According to r2SCAN, SrZnAl2S5 (C2/m, #12) has a calculated energy band gap of 3.76 eV.